Computed values

formula  space group  functional  electronic DOS in a window of about ±0.2 eV centered on the Fermi energy [states/eV per atom]  mean Fermi velocity ⟨vF⟩ [10⁵ m/s]
CuIn  P3m1  DFT (r2SCAN)  0.347  9.284